Calculated properties

crystal & case & method & remark & reaction enthalpy at 298 K [kJ/mol] \\
\hline
gas-phase oxidative addition Ir(C2H4)(acac) + SiH4 → IrH(C2H4)(SiH3)(acac) & acac: acetylacetonate & r2SCAN-D4//ωB97X-D3(BJ) & the same calculation in ωB97M-V missed its lab check on transition metals' reaction enthalpies & -245.1 \\